CsAsO3 (P-421c)
functional: DD-r2SCANH with spin-orbit coupling
calculated band gap: 7.77 eV